According to r2SCAN+rVV10, zinc blende GaN with Mg on 8.33% of the cation sites and Hf on 8.33% of the cation sites (stress-free, one quasi-random Ga40Mg4Hf4N48 cell) has a mean Bader charge of Ga of 1.64 e, a mean Bader charge of Hf of 2.31 e, a mean Bader charge of Mg of 1.69 e and a mean Bader charge of N of -1.70 e.